Simulation summary

hybrid DFT (HSE06) run on Ti2CoGa in P4/mmm, (110) surface, 7.8 Å film finished: work function φ = 4.22 eV
hybrid DFT (HSE06) run on hexagonal InHf5 in P-62m, (10-10)-oriented surface, 4.7 Å film finished: work function φ = 3.47 eV
DFT (PBEsol) run on RhSb, (001) film, about 10 Å thick, with Ge for the outermost Sb finished: work function φ = 4.45 eV
rev-vdW-DF2 run on monoclinic TiHfSe4 in C2/m, isolated sheet, 2 layers finished: work function φ = 5.53 eV
DFT (PBEsol) run on triclinic Au3LaAs2 in P-1, (100)-oriented surface, 8.4 Å film finished: work function φ = 3.74 eV
DFT (r2SCAN) run on Zr3O, slab cut parallel to the (10-10) plane, about 8 Å thick, with N for the outermost O finished: work function φ = 3.01 eV
optB86b-vdW run on tetragonal AlRu3Nb2 in P4/mmm, (110)-oriented surface, 8.8 Å film finished: work function φ = 4.60 eV
hybrid DFT (HSE06) run on tetragonal Pt5Ru in P4/mmm, (110)-oriented surface, 3.9 Å film finished: work function φ = 5.70 eV
hybrid DFT (HSE06) run on SrNiSi3 in I4mm, (100) surface, 12.4 Å film finished: work function φ = 3.73 eV
v2-sregTM run on D022 VPd3 in I4/mmm, (100) surface, 5.7 Å film (remark: not the ground state) finished: work function φ = 4.63 eV
hybrid DFT (HSE06) run on hexagonal CuNi3Co3 in P6_3/m, (0001)-oriented surface, 10.0 Å film (remark: doubtful: the cells may be in different spin or electronic states, so their differences needn't come from the stated change) finished: work function φ = 4.30 eV
DFT (PBEsol) run on tetragonal AlZn4Pd5 in P4/mmm, (101)-oriented surface, 9.0 Å film finished: work function φ = 4.34 eV